Q: What does DFT (r2SCAN) give for the point defect Irᵢ in Ti (P6₃/mmc)?
A: The Ir site moment, m(Ir) is 0 μB, the Ω_rel is 16.1 Å³ and the d_min(Ir-Ti) is 2.35 Å.

Task: estimate the DFT (r2SCAN) result for Ir migration by the interstitial mechanism in HfB2 (P6/mmm).
Answer: magnetic moment of Ir in the lowest-energy state 0 μB, relaxation volume in the lowest-energy state 30.6 Å³, d_min(Ir-B) in the lowest-energy configuration 2.03 Å and d_min(Ir-Hf) in the lowest-energy configuration 2.62 Å